r²SCAN with hybrid band edges predicts that the GaN–amorphous P₀.₆Hf₀.₄O₁.₆₇N₀.₄₂ interface (remark: a learned potential made the glass) has a VBO (GaN − P₀.₆Hf₀.₄O₁.₆₇N₀.₄₂) of 0.868 eV.
r²SCAN+rVV10 predicts that Pm-3m TiRu(110) on Fd-3m Ge(100) has a closest atomic contact across the interface of 2.44 Å and an interface dipole of 0.19 eV.
r²SCAN+rVV10 gives a KAuO₂ (011)/InSb (110) junction a work of separation per unit area of 0.54 J/m2, a closest atomic contact across the interface of 2.38 Å and an interface dipole of -0.93 eV.
r²SCAN with hybrid band edges predicts that the 4H-SiC–amorphous Ta₀.₆Nb₀.₄O₂.₅ interface (remark: a learned potential made the glass; this method failed a lab check: barrier for electrons) has a CBO (Ta₀.₆Nb₀.₄O₂.₅ − 4H-SiC) of 0.204 eV.
r²SCAN+rVV10 predicts that a Pd (001)/GaN (101̄0) stack has an interfacial separation of 1.95 Å.
r²SCAN+rVV10 predicts that a CuAu (101)/polar orthorhombic hafnia-structured HfO₂ (210) stack has an interfacial separation of 1.98 Å.
HSE06 predicts that As in place of Si at the interface of C49-TiSi2(131) on Si(111) (1.3×10¹⁴ per cm²) (remark: an idealized interface; the same calculation in r2SCAN failed its lab check) has a Φ_Bn of 0.66 eV and a p-type Schottky barrier height of 0.49 eV.
r²SCAN+rVV10 predicts that a MoP₂ (010)/MgGeP₂ (110) junction (remark: this method failed a lab check: work of separation) has a work of separation per unit area of 1.09 J/m2.